At the r2SCAN meta-GGA level, P at the coincidence boundary between Cu (111) and hexagonal wurtzite AlN (000$\bar{1}$) terminated by N (solute coverage 1 atom per 0.72 nm², 13:9 coincidence cell, 13.9° rotation, AlN strained -2.2% and -2.2%) (remark: not checked against measurements; an idealized interface, with no sites tried inside the AlN; the cell's two interfaces act on each other across the thin layer; the fracture surfaces are metastable; the conductor would break within itself first) shows a free-surface segregation energy of a substitutional solute in copper, segregated to the Cu fracture surface (negative if bound) of -1.74 eV.
At the r2SCAN meta-GGA level, Al segregant at the O-terminated Cu(111)/α-Al$_2$O$_3$(0001) coincidence interface (solute coverage 1 atom per 0.72 nm², 13:4 coincidence cell, 13.9° rotation, Al$_2$O$_3$ strained -4.2% and -4.2%) (remark: not checked against measurements; an idealized interface, with no sites tried inside the Al2O3; a lower, rearranged form isn't counted; the host has moments that may be an artifact; the fracture surfaces are metastable; the conductor would break within itself first; the bare oxygen-rich face may have a lower form) shows a free-surface segregation energy of a substitutional solute in copper, segregated to the Cu fracture surface (negative if bound) of -1.05 eV.
According to r2SCAN meta-GGA, W at the coincidence interface of Cu(111) with C-terminated 3C-SiC(-1-1-1) (one solute atom per 0.72 nm², matched at 13:9 surface cells, rotated by 13.9°, SiC strained by -1.4% and -1.4%) (remark: not checked against measurements; an idealized interface, with no sites tried inside the SiC; includes a transfer of charge that parted faces wouldn't have) has a free-surface segregation energy of a substitutional solute in bulk copper, segregated to the SiC fracture surface (negative if bound) of -1.56 eV.
At the r2SCAN meta-GGA level, antimony at the commensurate interface between Cu(111) and the Ta-terminated (0001) surface of trigonal Ta$_2$N (solute coverage 1 atom per 0.72 nm², 13:9 coincidence cell, 13.9° rotation, Ta$_2$N strained -1.2% and -1.2%) (remark: not checked against measurements; an idealized interface, with no sites tried inside the Ta2N; the conductor would break within itself first) shows a free-surface segregation energy of a substitutional solute in copper, segregated to the Cu fracture surface (negative if bound) of -1.95 eV.